Calculated properties

| Compound | Case | Theory | Remark | log10(equilibrium coverage) of the molecularly adsorbed species at 250 °C, as a fraction of sites and with reactions neglected |
|---|---|---|---|---|
| amorphous SiO2 with 4.1 OH/nm² | bis(ethylbenzene)molybdenum adsorbed on a full inhibitor layer of (dimethylamino)trimethylsilane (bound by SiMe3(NMe2) + H* → SiC3H9* + C2H7N; 2.8 per nm²), surface cell area 1.45 nm², p = 10 Pa | transition-state theory on r²SCAN+rVV10 | not checked against measurements; one patch of a glass that a learned potential made; the slab has a lower form; with estimated vibrations | -8.5 |
| NH2/NH-terminated amorphous Si3N4 (4.3 NH2/nm², 4.3 NH/nm²) | bis(ethylcyclopentadienyl)ruthenium adsorbed on a full inhibitor layer of trichloro(propyl)silane (bound by Si(nPr)Cl3 + H* → SiC3H7Cl2* + HCl; 2.6 per nm²), less one molecule per cell,, surface cell area 1.16 nm², p = 10 Pa | transition-state theory on HSE06-D3(BJ)//r²SCAN+rVV10 | not checked against measurements; one patch of a glass that a learned potential made; the slab has a lower form; with estimated vibrations | -7.5 |
| clean (0001) facet of Ru | tricarbonyl(1,3-cyclohexadiene)ruthenium adsorbed on a full inhibitor layer of trimethoxy(propyl)silane (bound by Si(nPr)(OMe)3 → SiC6H15O3* + ½ H2; 1.9 per nm²), surface cell area 1.57 nm², p = 10 Pa | transition-state theory on r²SCAN+rVV10 | not checked against measurements; it binds more strongly between the inhibitors; with estimated vibrations | -8.2 |
| amorphous Al2O3 with 7.2 OH/nm² | trimethylaluminium adsorbed on a full inhibitor layer of (dimethylamino)trimethylsilane (bound by SiMe3(NMe2) + H* → SiC3H9* + C2H7N; 2.7 per nm²), surface cell area 1.11 nm², p = 10 Pa | transition-state theory on r²SCAN+rVV10 | not checked against measurements; one patch of a glass that a learned potential made; the slab has a lower form; with estimated vibrations | -6.8 |
| clean (110) facet of Mo | tetrakis(dimethylamido)molybdenum adsorbed on a full inhibitor layer of acetylacetone (enol) (bound by Hacac → C5H7O2* + ½ H2; 3.3 per nm²), less one molecule per cell,, surface cell area 1.54 nm², p = 10 Pa | transition-state theory on optB88-vdW//r²SCAN+rVV10 | not checked against measurements; with estimated vibrations | -4.7 |
| bare Cu(111) | benzoic acid adsorbed, 0.88 nm² cell, gas at 10 Pa | transition-state theory on r²SCAN+rVV10 | - | -3.9 |
| clean (110) facet of W | HfCl4 adsorbed on a full inhibitor layer of bis(dimethylamino)dimethylsilane (bound by SiMe2(NMe2)2 → SiC4H12N* + C2H6N*; 1.3 per nm²), less one molecule per cell,, surface cell area 1.48 nm², p = 10 Pa | transition-state theory on optB88-vdW//r²SCAN+rVV10 | not checked against measurements; with estimated vibrations | 0.0 |
| amorphous HfO2 with 6.7 OH/nm² | HfCl4 adsorbed on a full inhibitor layer of aniline (bound by aniline + OH* → C6H6N* + H2O; 4.2 per nm²), surface cell area 1.19 nm², p = 10 Pa | transition-state theory on optB88-vdW//r²SCAN+rVV10 | not checked against measurements; one patch of a glass that a learned potential made; with estimated vibrations | -8.5 |
| clean (0001) facet of Co | HfCl4 adsorbed on a full inhibitor layer of butanethiol (bound by BuSH → C4H9S* + ½ H2; 6.1 per nm²), less one molecule per cell,, surface cell area 1.47 nm², p = 10 Pa | transition-state theory on rev-vdW-DF2//r²SCAN+rVV10 | not checked against measurements; with estimated vibrations | -9.8 |
| hydroxylated monoclinic ZrO2(-111), with 4.5 bridging OH per nm² | bis(ethylcyclopentadienyl)ruthenium adsorbed on a full inhibitor layer of butanethiol (bound by BuSH + OH* → C4H9S* + H2O; 3.0 per nm²), 1.33 nm² cell, gas at 10 Pa | transition-state theory on r²SCAN+rVV10 | not checked against measurements; with estimated vibrations | -6.6 |
| clean (100)-oriented TiN surface | (2,4-dimethylpentadienyl)(ethylcyclopentadienyl)ruthenium adsorbed on a full inhibitor layer of butanal (bound by butanal → C4H7O* + ½ H2; 5.6 per nm²), surface cell area 1.78 nm², p = 10 Pa | transition-state theory on rev-vdW-DF2//r²SCAN+rVV10 | not checked against measurements; with estimated vibrations | -10.9 |